Computed values

formula	space group	system	functional	remark	⁶⁹Ga isotropic hyperfine coupling [MHz]	axial hyperfine coupling constant b of ⁶⁹Ga (with A∥ = a + 2b) [MHz]
wurtzite GaN	P63mc	Be on Ga's site next to Fe on Ga's site, charge -1, spin 5/2, about C1 symmetry, nucleus: Ga with 4 N at 1.94 to 1.96 Å, 3.24 Å from the atom with the most spin	DD-PBE0 on HSE06 geometries	the isotropic part lacks core polarization	7.43	0.91